* Ag2TeS (#36): r²SCAN with spin–orbit coupling (remark: The undoped crystal's own electrons and holes change the coefficient by 10 μV/K or more up to 10²⁰ per cm³ at 300 K, up to 10²⁰ at 600 K and up to 10²¹ at 900 K, and the second set's often at heavier doping and lower temperature too. Those values, of which some even have their sign reversed, hang on the overlap, and on giving electrons and holes the same relaxation time. r2SCAN can close a real gap. HSE06 gives these bands no gap) intrinsic electrical conductivity in the a direction divided by the relaxation time at 300 K 49 ×10¹⁸ per Ω m s, intrinsic electrical conductivity in the a direction divided by the relaxation time at 600 K 51 ×10¹⁸ per Ω m s, intrinsic electrical conductivity in the a direction divided by the relaxation time at 900 K 53 ×10¹⁸ per Ω m s, b-axis electrical conductivity per relaxation time σ/τ of the undoped material at 300 K 49 ×10¹⁸ per Ω m s, b-axis electrical conductivity per relaxation time σ/τ of the undoped material at 600 K 50 ×10¹⁸ per Ω m s, b-axis electrical conductivity per relaxation time σ/τ of the undoped material at 900 K 52 ×10¹⁸ per Ω m s
* AgHgSBr (Pmma): r²SCAN with spin–orbit coupling intrinsic electrical conductivity in the a direction divided by the relaxation time at 900 K 0.00057 ×10¹⁸ per Ω m s, b-axis electrical conductivity per relaxation time σ/τ of the undoped material at 900 K 0.00040 ×10¹⁸ per Ω m s, intrinsic σ/τ along c at 900 K 0.00041 ×10¹⁸ per Ω m s
* Bi2O2Se (I4/mmm): HSE06 with spin–orbit coupling intrinsic electrical conductivity in the a direction divided by the relaxation time at 600 K 0.0047 ×10¹⁸ per Ω m s, intrinsic electrical conductivity in the a direction divided by the relaxation time at 900 K 0.12 ×10¹⁸ per Ω m s, intrinsic σ/τ along c at 600 K 0.00099 ×10¹⁸ per Ω m s, intrinsic σ/τ along c at 900 K 0.024 ×10¹⁸ per Ω m s
* Cu2ZnSnSe3S (P1): r²SCAN with spin–orbit coupling (remark: The undoped crystal's own electrons and holes change the coefficient by 10 μV/K or more up to 10¹⁸ per cm³ at 300 K, up to 10¹⁹ at 600 K and up to 10²⁰ at 900 K, and the second set's often at heavier doping and lower temperature too. Those values, of which some even have their sign reversed, hang on the gap, and on giving electrons and holes the same relaxation time. r2SCAN usually makes a gap too narrow. HSE06 gives these bands a gap of 0.86 eV) electrical conductivity divided by relaxation time (undoped, third-best conducting axis, 300 K) 0.037 ×10¹⁸ per Ω m s, electrical conductivity divided by relaxation time (undoped, third-best conducting axis, 600 K) 0.51 ×10¹⁸ per Ω m s, electrical conductivity divided by relaxation time (undoped, third-best conducting axis, 900 K) 1.5 ×10¹⁸ per Ω m s
* CaLa2Ta2N6 (#139): HSE06 with spin–orbit coupling σ/τ at zero doping and T = 600 K 0.0046 ×10¹⁸ per Ω m s, σ/τ at zero doping and T = 900 K 0.092 ×10¹⁸ per Ω m s
* Cu2InAlSe2S2 (P1): r²SCAN with spin–orbit coupling (remark: The undoped crystal's own electrons and holes change the coefficient by 10 μV/K or more up to 10¹⁸ per cm³ at 900 K, and the second set's often at heavier doping and lower temperature too. Those values hang on the gap, and on giving electrons and holes the same relaxation time. r2SCAN usually makes a gap too narrow. HSE06 gives these bands a gap of 1.71 eV) σ/τ at zero doping and T = 600 K 0.00081 ×10¹⁸ per Ω m s, σ/τ at zero doping and T = 900 K 0.030 ×10¹⁸ per Ω m s
* BaPd(PO4)2 (#12): r²SCAN with spin–orbit coupling (remark: The undoped crystal's own electrons and holes change the coefficient by 10 μV/K or more up to 10¹⁸ per cm³ at 900 K, and the second set's often at heavier doping and lower temperature too. Those values hang on the gap, and on giving electrons and holes the same relaxation time. r2SCAN usually makes a gap too narrow. HSE06 gives these bands a gap of 2.62 eV) σ/τ at zero doping and T = 600 K 5.1e-05 ×10¹⁸ per Ω m s, σ/τ at zero doping and T = 900 K 0.0050 ×10¹⁸ per Ω m s
* Sc3GaC (#221): HSE06 with spin–orbit coupling σ/τ at zero doping and T = 300 K 13 ×10¹⁸ per Ω m s, σ/τ at zero doping and T = 600 K 15 ×10¹⁸ per Ω m s, σ/τ at zero doping and T = 900 K 19 ×10¹⁸ per Ω m s